Computed values

## O-covered Mo(110) (0.50 ML, threefold sites, 2×1), surface Mo atom (bonded to O and 10 Mo, and to N of the adsorbate; 0.9 Å below the adsorbate-free surface's top heavy atom; one of 2 alike) beside reacted Hf(NEtMe)4 (split into C9H24HfN3 (on Mo and O) and C3H8N (on Mo)), surface coverage 0.55 nm⁻²
r2SCAN+rVV10 results
remark: other products may be lower
Mo–O bond length: 2.18 Å
shortest Mo–Mo bond length: 2.56 Å
maximum bond distance r_max(Mo–Mo): 3.35 Å
distance from surface Mo to the bonded N atom of the adsorbate: 2.44 Å